Task: estimate the DFT (r2SCAN) result for Sr2AsBr (R-3m).
Answer: directional harmonic mean hole mass ⟨1/mh*⟩⁻¹ 0.703 m_0

Task: estimate the r2SCAN+D3(BJ)-ATM result for CaTlO6I (P312) (remark: without LO-TO splitting).
Answer: top zone-centre optical mode 696 cm⁻¹

Q: What does DFT (PBEsol) give for Mg3Y2O6 (R3m)?
A: The heat of formation is -3.0 eV/atom.

Q: What does MACE-MPA-0 (machine-learned potential) give for Al6WO12 (R-3)?
A: The elastic tensor component C44 is 135.0 GPa, the isotropic Poisson ratio (VRH) is 0.286, the longitudinal sound speed in the polycrystalline material is 8.360 km/s, the vt (polycrystal) is 4.576 km/s and the Debye temperature ΘD from the average sound velocity is 721.4 K.

Task: estimate the r2SCAN-L result for ordered Sr0.5Ca0.5O2 (C2) (biaxially strained by +3% in the (001) plane).
Answer: calculated band gap 3.0 eV

Task: estimate the optB88-vdW result for Al3BN2P2 (P-4m2) (12 GPa).
Answer: atomic volume 12 A^3/atom

Task: estimate the vdW-DF-C09 result for AsP (P-3m1) (6 GPa).
Answer: softest optical mode frequency at q = 0 (negative if unstable) 58.92 cm⁻¹

Q: What does DFT (PBEsol) give for Mg4CdS5 (I-4m2)?
A: The low-frequency dielectric constant is 7.